According to PBEsol ΔSCF on r²SCAN+rVV10 geometries, a surface Co atom (bonded to 9 Co, and to Zn of the adsorbate; level with the adsorbate-free surface's top heavy atom; one of 3 alike) beside reacted ZnMe2 (split into CH3Zn (on Co) and CH3 (on Co)) on clean Co(0001) surface (coverage 1.19 × 10¹⁴ cm⁻²) (remark: its lab check passed, but had no case like this; its calibration, in a metal, may not carry over; other products may be lower; about the mean of a spin-split line) has a Co 2p3/2 BE (vs. E_F, one-point calibration to experiment) of 778.22 eV.

According to r²SCAN+rVV10, a gain peak (mostly the Si-H stretch of SiH bonded to three Si) in the infrared difference spectrum (after less before, reacting groups only, field normal to the surface, 20 cm-1 line width) of the step NH3(g) → NH2* + H* (at the two atoms of one dimer (bare Si and bare Si)) on bare Si(001)-2×1 (cell covering 2.4 square nanometres) (remark: not checked against measurements; the product may have lower forms) has an IR intensity gain per cell, expressed as a single line of equal peak height of 17 km/mol.

According to RPBE//rev-vdW-DF2, the decomposition of HCOOH* to COOH* + H* over Ir(211) in the presence of coadsorbed cyclopentadienyl (Cp) at 1.6 nm⁻² (1.82 nm² of surface per periodic cell) (remark: not checked against measurements) has a ΔE_r (each adsorbed species calculated separately) of -1.15 eV.

At the HSE06-D3(BJ)//r²SCAN+rVV10 level, the reaction O-H* + VOCl3 → O-VOCl2* + HCl (first ligand exchange) on hydroxylated α-Al2O3(0001), with 15.3 bridging OH per nm² (1.37 nm² cell) (remark: r2SCAN+rVV10 missed its lab check on barriers; a higher saddle may lie on the way; the path ends above the lowest product, and the step's own rise may be far lower; the saddle covers only a later part of the step) shows an overall reaction barrier, maximum energy rise from any state to a subsequent state, including product desorption of 0.61 eV.

At the r2SCAN meta-GGA level, Cr interstitial migration in Ir1 Si1 [Pnma, #62] (lattice constants ordered as b < a < c) shows a Q_B(Cr, TS) from Bader charge analysis of 0.94 e, a μ(Cr) at the transition state of 2.89 μ_B, a V_rel (saddle point) of 17.1 Å³, a closest Cr-Si contact in the saddle-point configuration of 2.37 Å and a closest Cr-Ir contact in the saddle-point configuration of 2.45 Å.

At the LC-ωPBE-D3(BJ)/SMD//B3LYP-D4 level, the aqueous oxidation of the Si-Si bond of Si(SiH3)F2-SiH3 (a cluster model of silicon) by H2O2 (6 further explicit waters, etchant at 1 mol/L, multistep oxidation) (remark: this method missed its lab check; the change with temperature is unreliable) shows a log10 of the Eyring rate constant per bond (s⁻¹) at 80 °C and 1 M etchant of -1.3.

According to DD-r²SCAN, a F-on-O substitution complexed with a La-on-Hf substitution in zircon-type HfSiO4 (most stable configuration of each charge state) (remark: not checked against measurements) has a ΔV_rel (q = +1, E_F = E_V) of 18.3 Å³ and a ΔV_rel (q = +1, E_F = E_C) of 22.2 Å³.

At the HSE06+D3(BJ)//r²SCAN+rVV10 level, an isolated Bi atom adsorbed on the basal plane of single-layer 1T-PtSe2 (remark: the same calculation in r2SCAN+rVV10 missed its lab check on metal adatoms) shows an adatom adsorption energy, E_ads = E(slab+atom) − E(slab) − E(atom) of -0.847 eV.

According to DFT (PBEsol), a single Ge adatom on Al(110) (remark: the same calculation in r2SCAN+rVV10 missed its lab check on barriers) has a lowest hopping diffusion barrier of 0.691 eV, an E_d (hopping, second easiest direction) of 0.899 eV and an adatom–surface atom exchange barrier, E_ex of 0.829 eV.

According to HSE06 (relaxed in HSE06), vacant O site in amorphous In–Ga–Sn oxide (In:Ga:Sn = 1:1:1) (remark: a learned potential made the glass; not checked against measurements) has a site-to-site standard deviation of the minimum single-hop vacancy migration barrier, q = +2 of 0.39 eV.

At the RPBE//rev-vdW-DF2 level, the surface reaction SiI2N(CH3)2* → N(CH3)2* + SiI2* on tetragonal MoSi2(110) (Mo/Si termination) (remark: an adsorbate has partly split; the barrier may be far too high, as the path may not begin at the reactant's lowest pose) shows an intrinsic activation energy of the surface step, from the adsorbed reactant of 1.52 eV.

At the DFT-LDA level, polar o-HfO2 (Pca21) with 12.5% La on the cation sublattice, 3.12% compensating vacancies on the O sublattice and sequential dopant filling of neighboring cation planes normal to the a axis (relaxed lattice, Hf28La4O62 simulation cell) (remark: not checked against measurements) shows a direction-averaged optical permittivity of 5.08.

According to r²SCAN on an unrelaxed geometry taken from a crystal, gaseous Mn(C13H23)2 (C13H23 has SMILES C=C(C=C([CH2-])C(C)(C)C)C(C)(C)C) (from the crystal with space group C2/c, 4 formula units per primitive cell) has a S = 3/2 − S = 5/2 energy difference of 161 kJ mol⁻¹ and a S = 1/2 − S = 5/2 energy difference of 215 kJ mol⁻¹.

At the HSE06 hybrid DFT level, a C-on-Si substitution complexed with a K interstitial in alpha-quartz SiO2 [P3221, #154] (charge 0, spin 1/2, about C1 symmetry, nucleus: Si with 4 O at 1.60 to 1.64 Å, 2.67 Å from the atom with the most spin) (remark: the isotropic part lacks core polarization) shows a Fermi-contact hyperfine coupling a for silicon-29 of -13.9 MHz and a ²⁹Si anisotropic HFCC A_aniso (A∥ = A_iso + 2A_aniso) of -1.86 MHz.

At the ωB97X-D3(BJ) level, the gas-phase protolysis Al(CH3CH(CH3)O)(CH3)2 + CH3CH2OH → Al(CH3CH(CH3)O)(CH3CH2O)(CH3) + CH4 shows a reaction entropy ΔS_r (298 K, 1 bar) of -43.5 J/(mol K) and a zero-point energy difference (products minus reactants) of 1.1 kJ mol⁻¹.

According to r²SCAN+rVV10, Co atom occupying the B lattice site of a freestanding h-BN single layer has a q at E_F = E_VBM + E_g/2 of 0.00 e.

According to optB88-vdW//rev-vdW-DF2, the reaction Cu(hfac)(cod)* → Cu(cod)* + hfac* on Al-terminated θ-CuAl2(001) precovered with 3.8 CH3 per nm² (1.83 nm² cell, cod: 1,5-cyclooctadiene, hfac: hexafluoroacetylacetonate) (remark: the same calculation in rev-vdW-DF2 missed its lab check on clean surfaces' barriers; the surface itself rearranges; the search may have missed a lower arrangement of the layer) has an E_TS − E(gas-phase reactant) of -3.44 eV.

At the ωB97X-D3(BJ) level, gaseous PtF(acac)⁺ (doublet, cation of: (acetylacetonato)fluoroplatinum) shows a Hirshfeld charge of the platinum atom of 0.79 e, a Hirshfeld charge of the fluorine atom of -0.21 e, a Hirshfeld fragment charge q(acac) of 0.42 e, a net Hirshfeld spin population at the Pt site of 0.60, a net Hirshfeld spin population at the F site of 0.18 and a sum of Hirshfeld atomic spin populations over the acac ligand of 0.22.

According to RPBE on rescaled r²SCAN geometries, interstitial I in RhAl [Pm-3m] (under 1 bar of I2, if no compound forms) (remark: not checked against measurements; the small cell strains the interstitial, raising its energy) has a log10 of the iodine solubility (atoms per host atom) at 100 °C of -159.5, a log10 of the iodine solubility (atoms per host atom) at 400 °C of -90.4 and a log10 of the iodine solubility (atoms per host atom) at 800 °C of -58.4.

According to optB88-vdW on rev-vdW-DF2 geometries, an ordered monolayer of the amine C4H11N (R-NH2 → RNH2*, R = butyl) on clean RuAl(110) surface (5.32 × 10¹⁴ molecules/cm², 2 per cell) (remark: this kind of calculation missed its lab check; r2SCAN+rVV10's magnetism here may be an artefact; such changes were mostly too negative; noisy by about 0.05 eV; its size may be too small, as electrons may leak into the layer) has a WF shift vs. uncoated substrate of -3.12 eV.

At the HSE06 ΔSCF on r²SCAN+rVV10 geometries level, an O atom (bonded to 2 Si of the surface) of reacted O2 (split into O (on Si) and O (on Ge and Si)) on buckled-dimer Si0.5Ge0.5(100)p(2×2) surface without adsorbates (coverage 0.82 × 10¹⁴ cm⁻²) (remark: one random arrangement of the alloy; other products may be lower) shows a BE(O 1s) relative to E_vac of the surface prior to adsorption (single-line experimental calibration) of 535.69 eV.

At the RPBE//rev-vdW-DF2 level, CHNC* dissociation into CH* and CN* on the Co/Si-terminated CoSi2(110) surface (remark: not checked against measurements) shows a ΔE_r (each adsorbed species calculated separately) of -0.18 eV.

At the PBE0-D3(BJ)//ωB97X-D3(BJ) level, the gas-phase protolysis Hf(CH3O)3(NH2) + NH3 → Hf(CH3O)2(NH2)2 + CH3OH (remark: the same calculation in ωB97M-V missed its lab check on activation energies; the saddle lies below the separated products) shows an enthalpy of the singlet transition state relative to the separated reactants at 298 K of 18.9 kJ mol⁻¹.

At the RPBE//rev-vdW-DF2 level, the reaction CCCO* → C2* + CO* on Rh(100) shows an intrinsic activation energy of the surface step, from the adsorbed reactant of 0.63 eV.